First-principles data

* IrAlSi (space group F-43m): r2SCAN mass density 8.65 g/cm³, E_coh 5.80 eV atom⁻¹, total DOS at the Fermi energy 0.51 per eV per atom